First-principles data

When AlH → Al + H (gas phase) is calculated with r2SCAN-D4//ωB97X-D3(BJ) (remark: not checked against measurements), the dissociation energy at 0 K is 2.90 eV.
When the reaction GeH4(g) + H* → GeH3* + H2(g) (exchange with a surface group; the molecule's Ge atom gives one of its own H atoms to the leaving group, and takes the surface's) at a surface Si atom on H-covered Si₀.₇₅Ge₀.₂₅(001) 2×1 surface, epitaxially strained by −1.0% to match Si (2.36 nm² surface cell) is calculated with RPBE//r2SCAN+rVV10 (remark: not checked against measurements; one random arrangement of the alloy), the ΔE_ads before reaction (negative if bound) is 0.19 eV.
When the reaction AlH(CH3)* → Al(CH3)* + H* on Al-terminated θ-CuAl2(001) is calculated with harmonic transition-state theory on r2SCAN+rVV10//rev-vdW-DF2 (remark: the same calculation in rev-vdW-DF2 missed its lab check on barriers; the surface itself rearranges), the log10(kf/s⁻¹) at 200 °C is 7.5, the log10(kf/s⁻¹) at 300 °C is 8.6, the log10(kf/s⁻¹) at 400 °C is 9.3 and the common logarithm of the rate constant of the back reaction in s⁻¹ per site, at 300 °C and unit coverages is 10.4.
We ran scalar-relativistic ωB97M-V on the selenium–silver neutral-atom pair in isolation (spin treatment: unrestricted, state: lowest found) (remark: unlike r2SCAN's) and found that its net number of unpaired electrons at 0.35 Å is 3.
We ran r2SCAN+rVV10 on the reaction Hf(NMe2)4 → C8H23HfN4* + H* (by C-H scission; Hf(NMe2)4 = tetrakis(dimethylamido)hafnium) at a full inhibitor layer of acetylacetone (enol) (bound by Hacac → C5H7O2* + ½ H2; 2.7 per nm²), less one molecule per cell, on bare Co(0001) (1.47 nm² cell) and found that its dTS(C–H), reacting atoms is 1.68 angstrom, its dTS(H–Co), reacting atoms is 1.61 angstrom and its dTS(C–Co), reacting atoms is 2.31 angstrom.
We ran LDA on wurtzite AlN alloyed with Sr and Zr at 4.17% and 4.17% of the cation sites, respectively (zero stress, one Al₄₄Sr₂Zr₂N₄₈ special quasirandom structure (SQS)) and found that its stiffened longitudinal acoustic velocity along c is 9.88 km/s.
We ran r2SCAN on r2SCAN+rVV10 geometries on a surface Si atom (bonded to 3 Si, and to Cl of the adsorbate; 0.3 Å below the adsorbate-free surface's top heavy atom) beside reacted Si2Cl6 (split into Cl5Si2 (on Si) and Cl (on Si)) on bare Si(100) p(2×2) surface with tilted dimers (coverage = 0.85/nm2) (remark: other products may be lower) and found that its Bader atomic charge q(Si) in the electronic ground state is 0.56 e and its Si Bader charge (core-hole state, incl. hole charge) is -0.51 e.
We ran r2SCAN on a hafnium–oxygen divacancy in hafnon (hafnium silicate) (defect charge of -2) (remark: such values missed their lab check, which had only other elements; the frozen core may make Hf's shifts 10 to 20% too large) and found that its defect-induced change in the 4f binding energy of one hafnium atom 2.9 Å from the center of the defect (initial-state model, relative to the perfect crystal) is -0.46 eV.
When P42/nmc-phase ZrO₂ whose cation sites are 6.25% Y and whose O sites are 1.56% vacant, the vacancies compensating the dopant (εxx = εyy = -3% referred to the polar phase's (111) plane, this phase's own lowest-energy orientation, one SQS realization, Zr₃₀Y₂O₆₃) is calculated with r2SCAN (remark: the same calculation in r2SCAN+rVV10 missed its lab check; the tetragonal cell is distorted, and is tetragonal only on average), the one third of the trace of the static dielectric tensor at fixed strain is 26.6, the static permittivity normal to the film at fixed strain, with its fourfold axis at about 55° to the film's normal is 27.6, the ε_min^S (static, smallest principal value) is 18.1, the second-largest principal static permittivity at constant strain is 29.8 and the ε_max^S (static, largest principal value) is 32.1.
We ran r2SCAN+rVV10 on Ta(NtBu)(NEt2)3 adsorbed on bare monoclinic ZrO2(-111) (coverage 0.56 × 10¹⁴ cm⁻², molecular state) (remark: at best metastable, as a reacted form is lower in r2SCAN+rVV10) and found that its net Bader charge of the adsorbate is 0.08 e and its E_vac(after adsorption) − E_vac(before adsorption) is -0.54 eV.
We ran rev-vdW-DF2 on r2SCAN+rVV10 geometries on one H2 molecule in TiSi₂O₆ (amorphous) (at one supercell's bottleneck, ringed by 1 Ti, 7 Si and 8 O atoms and centred 1.78 Å from the nearest atom of the empty host, with a closest H–O contact of 2.24 Å) (remark: not checked against measurements; a learned potential made the glass) and found that its permeation barrier (highest point on the lowest-barrier path through the glass, relative to the free gas) is 0.47 eV and its Ea for diffusion (highest transition state on the easiest route through the glass vs. the most stable site) is 0.61 eV.
We ran CCSD(T)//ωB97X-D3(BJ) on gaseous PtO3 (name: platinum trioxide) and found that its adiabatic IP is 11.12 eV.